formula	case	method	remark	Arrhenius E_des for intact molecular desorption at 250 °C [eV]	base-10 logarithm of the rate constant for desorption of the intact molecule in s⁻¹ at 150 °C	base-10 logarithm of the rate constant for desorption of the intact molecule in s⁻¹ at 250 °C
amorphous SiO2 with 4.1 OH per 100 Å² of surface	tris(acetylacetonato)ruthenium adsorbed on a full inhibitor layer of bis(dimethylamino)dimethylsilane (bound by SiMe2(NMe2)2 + H* → SiC4H12N* + C2H7N; 2.1 per nm²), 1.45 nm² supercell	transition-state theory on rev-vdW-DF2//r2SCAN+rVV10	not checked against measurements; crowded by its periodic images; one patch of a glass that a learned potential made; the slab has a lower form; with estimated vibrations	0.71	10.8	12.4